Calculated properties

Crystal; Space group; Case; Method; D(E) averaged from about 0.2 eV below to about 0.2 eV above EF [states/eV per atom]
MoZrN₂; P3̄m1; biaxially strained by -3% in the (0001) plane; GGA-PBEsol; 0.275